Simulation summary

| formula | case | theory | remark | vacuum level at the polarization's positive face minus that at its negative face [eV] |
|---|---|---|---|---|
| substrate-free film of 6 cation layers cut parallel to (0001) from a wurtzite-type ZnO crystal (P63mc) | 1 H⁺ on the negative surface balanced by as many OH⁻ on the positive surface, adsorbed in a 36 Å² (2×2) cell | PBEsol on r2SCAN+rVV10 geometries | not checked against measurements; unsure, as the film's gap is nearly or fully closed in r2SCAN+rVV10; sensitive to the arrangement of H | -3.48 |
| a free-standing (101) film of 5 cation layers cut from polar orthorhombic (Pca21) HfO2 | polar axis c, bare | r2SCAN on r2SCAN+rVV10 geometries | not checked against measurements; it may have no barrier to the lower form; only metastable | -1.64 |
| free-standing (001) slab of polar orthorhombic (Pca21) Hf<sub>0.5</sub>Zr<sub>0.5</sub>O<sub>2</sub> with 6 cation layers | HF coverage of 1 per 26 Å² on each side, polar axis along [001], Hf and Zr on alternating planes, faces identified by the as-cut polarization | HSE06 on r2SCAN+rVV10 geometries | not checked against measurements; the film left that phase as it relaxed, and what it became depends on the search; sensitive to the arrangement of H | -0.38 |
| free-standing (101) slab of polar orthorhombic (Pca21) ZrO<sub>2</sub> with 8 cation layers | polar axis along c, 3 O replaced by NH on each surface per 37 Å² cell | LDA on r2SCAN+rVV10 geometries | not checked against measurements; it may have no barrier to the lower form; sensitive to the arrangement of H; only metastable | -1.37 |